First-principles data

Si(110), with one F on each top Si atom, etch step (*Si)SiF3 + HF(g) → *SiH + SiF4(g) (HF breaking the last Si-Si back bond; once the site has reacted with 2 F2), 1.25 nm² cell by transition-state theory on HSE06-D3(BJ)//r²SCAN+rVV10 with a CCSD(T) cluster correction (remark: r2SCAN+rVV10 missed its lab check on barriers; a higher saddle may lie on the way; a lower path may exist) -> log10 of the rate of crossing the barrier in s⁻¹ (from the gas at 1 Torr, per free site, 25 °C) -28.7, log10 of the rate of crossing the barrier in s⁻¹ (from the gas at 1 Torr, per free site, 250 °C) -15.4, log10 of the rate of crossing the barrier in s⁻¹ (from the gas at 1 Torr, per free site, 600 °C) -8.2, log10 of the rate constant of crossing the barrier in s⁻¹ (from the adsorbed state, 25 °C) -21.9
a-SiO2 with 4.1 F/nm², ligand transfer F* + HCl → Cl* + HF, which hands Cl to a top Si atom (originally bonded to 3 O and 1 F), simulation cell with a 1.45 nm² cross-section parallel to the surface by transition-state theory on rev-vdW-DF2//r²SCAN+rVV10 (remark: r2SCAN+rVV10 missed its lab check on barriers; one patch of a glass that a learned potential made) -> log10 of the rate of crossing the barrier in s⁻¹ (from the gas at 1 Torr, per free site, 150 °C) -15.6, log10 of the rate of crossing the barrier in s⁻¹ (from the gas at 1 Torr, per free site, 250 °C) -12.1, log10 of the rate of crossing the barrier in s⁻¹ (from the gas at 1 Torr, per free site, 350 °C) -9.7, log10 of the rate constant of crossing the barrier in s⁻¹ (from the adsorbed state, 150 °C) -8.9, log10 of the rate constant of crossing the barrier in s⁻¹ (from the adsorbed state, 250 °C) -5.0, log10 of the rate constant of crossing the barrier in s⁻¹ (from the adsorbed state, 350 °C) -2.3